Calculated properties

RPBE+D3 run on InAlSe3 [Cc] finished: average volume per atom = 27.4 Å3/atom
DFT-LDA run on monoclinic Mg2GeSiN4 [No. 7] (remark: doubtful: it includes the strain energy of another functional's geometry) finished: formation enthalpy = -1.16 eV/atom
DFT-LDA run on Sn2Si3Ge5 [Cm], In substituting for Si (site 2 of 3), 1 in 9 finished: calculated HOMO-LUMO gap = 0.000 eV
r²SCAN+rVV10 run on orthorhombic LaTaO4, phosphorus at the oxygen position (P_{O}) (site 1 of 4), 6.25% P doping finished: total spin moment per cell = 1 Bohr magnetons, largest single-site spin moment (m_max) = 0.324 Bohr magnetons